Simulation summary

crystal; space group; theory; elastic modulus C44 [GPa]; ν_H; speed of sound (longitudinal, polycrystalline) [km/s]; polycrystalline transverse sound velocity [km/s]; Debye temperature from elastic constants [K]
ZrNb2Mo; P4/mmm; PET-OMat-S (machine-learned potential); 24.46; 0.384; 4.775; 2.073; 262.3